Task: estimate the MACE-MPA-0 (machine-learned potential) result for a sheet of Bi6Sb2SeS11.
Answer: energy of mixing from Bi3SbSe6 and Bi3SbS6 as such sheets 4.868 meV/atom